Simulation summary

compound	symmetry	method	net magnetic moment [μB per atom]
TlAgSe₂	P3̄1m, no. 162	HSEsol	0.07